[r2SCAN] gallium zinc oxide (amorphous, 1 Ga per 2 Zn), O atom (bonded to 1 Ga and 2 Zn; 3.15 Å from the defect) at an O vacancy (charge 0; the missing O was bonded to 1 Ga and 2 Zn; nearest metals Zn at 1.4 Å, Ga at 1.5 Å, Zn at 2.2 Å, Ga at 3.2 Å and Ga at 3.5 Å) (remark: such values missed their lab check; a learned potential made the glass): oxygen-17 quadrupolar coupling C_Q = 5.22 MHz, electric field gradient asymmetry parameter = 0.11